We ran DFT-PBEsol on PbCaS2 in R-3m and found that its softest optical mode frequency at q = 0 (negative if unstable) is 76.37 cm-1, its average ε_∞ is 7.727 and its n_avg (long-wavelength limit, mean over directions) is 2.780.